r2SCAN+rVV10 run on Zr3SiO [Cmcm], (130) surface finished: work function = 3.71 eV